We ran rev-vdW-DF2 on the band of the Si-O stretch of O bonded to Ga and Si (one mode per cell) at the reacting site after the step O-H* + GaMe3 → O-GaMe2* + CH4 on α-cristobalite SiO2(101) surface with 4.9 single silanol groups per nm² (slab model with a cell area of 1.6 nm²) (remark: not checked against measurements; the product may have lower forms) and found that its absolute IR intensity A per cell (E-field perpendicular to the surface) is 160 km/mol. When the band of the Ge-Si stretch of SiH3 bonded to Ge (mixed with the motion of the slab's own bonds; one mode per cell) at the reacting site before the step SiH3* → SiH* + H2(g) (at two bonded surface atoms (Ge-SiH3 and Ge-H)) on H-terminated Si(110) (apart from the reaction site) (slab model with a cell area of 1.3 nm²) is calculated with GGA-PBEsol (remark: not checked against measurements; rough, from few k-points), the total in-plane IR intensity per cell (both components added) is 1.0 km/mol. When the band of the antisymmetric N-H stretch of NH2 bonded to Si (one mode per cell) at the reacting site before the step N-MoF5* + N2H4 → N-MoF4(NHNH2)* + HF (earlier: MoF6 binds at N-H and loses F as HF; one surface proton had also moved) on (0001) face of beta-Si3N4 carrying 6.0 NH2 sites and 6.0 NH sites per nm² (slab model with a cell area of 1.5 nm²) is calculated with GGA-PBEsol (remark: not checked against measurements; rough, from few k-points), the total in-plane IR intensity per cell (both components added) is 64 km/mol. When the band of the Hf-O stretch of OH bonded to Hf (one mode per cell) at the reacting site before the step O-H* + Hf(OMe)4 → O-Hf(OMe)3* + MeOH on hydroxylated (-111) surface of monoclinic HfO2 with 2.3 terminal OH/nm² and 2.3 bridging OH/nm² (slab model with a cell area of 1.3 nm²) is calculated with GGA-PBEsol (remark: not checked against measurements; less sure, as it couples to atoms that were held), the absolute IR intensity A per cell (E-field perpendicular to the surface) is 22 km/mol.